We ran DFT-PBE on TiPbSb₂ [R3m] (uniaxial [0001] strain of -2.4%) and found that its lowest ω_opt(Γ) (< 0 if imaginary) is 23.35 cm⁻¹.
We ran DFT (LDA) on MoSSe [P6̄m2] ((0001) biaxial strain, ε = +1.5%) and found that its lowest ω_opt(Γ) (< 0 if imaginary) is 31.33 cm⁻¹.